crystal; symmetry; system; method; result; observed
CaPb₄S₅; Immm; -; HSE06 hybrid DFT; "lattice constant a 4.177 Å; lattice constant b 5.925 Å; lattice constant c 20.99 Å; density 6.579 g/cm³; mean distance to the nearest neighbour 2.925 Å; mean distance from Pb to its 6 nearest neighbours 2.978 Å"; -
Si₂TiW; P2₁/m; -; GGA-PBEsol; volume 14.2 Å³ per atom; -
FeSi; P6/mmm; on the lattice of FeGe; HISS; net magnetic moment 1.34 μB per atom; unstrained FeSi (phase not stated): saturation moment per atom = 0.1 μB (5 K, disordered alloy, per Fe atom, magnetisation measurements)
CuAlSnSe4; I-4; -2% biaxial strain in the (001) plane; r2SCAN meta-GGA; "energy relative to the unstrained cell 3.567 meV/atom; mean in-plane stress, positive in tension -1.184 GPa"; -
TaNb2Au6; R-3m; at 2 GPa; PET-MAD-S 1.6 (machine-learned potential); lowest optical phonon at the zone centre (negative if imaginary) 45.02 cm⁻¹; -
YSbV2O8; I-4m2; -; r2SCAN meta-GGA; hole mass (harmonic mean over directions) 1.650 m_e; -
IrNiRu; I4mm; on the lattice of RuNiCu; r2SCAN meta-GGA; "resistivity from phonons at 300 K (in the basal plane) 7.724 μΩ cm; resistivity from phonons at 300 K (along c) 9.973 μΩ cm; electron-phonon coupling constant λ 0.410; electrons' mean free path at 300 K 5.849 nm"; -
CaGaRh₂Si; I4mm; at 5 GPa; GGA-PBEsol; density of states within about 0.2 eV of the Fermi level 0.406 states/eV per atom; -